Q: What does DFT (r2SCAN) give for TbFe4Al8 (space group I4/mmm)?
A: The bulk elastic modulus is 119 GPa.